Compound & Case & Functional & Remark & Result \\
\hline
near-interface O vacancy with added NH, for a-Al₂O₃ on a-InGaZnO₄ & 1.5 Å into the amorphous InGaZnO4 from interface 1 & HISS & one site in one model; shallow levels aren't counted; the passivant doesn't stay bonded at the defect; includes a wider rearrangement of the stack; a more oxidized form may be more stable & stable charge state q at EF = EV (amorphous InGaZnO₄) 6 e \\
O-site C near the a-HfO₂/a-InGaZnO₄ interface & 3.7 Å into the amorphous InGaZnO4 from interface 2 & TASK & one site in one model; shallow levels aren't counted; includes a wider rearrangement of the stack & stable charge state q at EF = EV (amorphous InGaZnO₄) 6 e; defect charge state with the Fermi level at the conduction band edge of amorphous InGaZnO₄ 4 e \\
C_O+H near the a-SiO₂/a-InGaZnO₄ interface (model 2) & 3.4 Å into the amorphous InGaZnO4 from interface 2 & HISS & one site in one model; shallow levels aren't counted; the passivant doesn't stay bonded at the defect; includes a wider rearrangement of the stack & stable charge state q at EF = EV (amorphous InGaZnO₄) 7 e; defect charge state with the Fermi level at the conduction band edge of amorphous InGaZnO₄ -1 e \\